We ran PBE+D3(BJ) on a two-dimensional crystal of monoclinic Sb4S3Te3 (space group Cm, No. 8) (layer count 3) and found that its cleaving energy is 0.4 J/m2.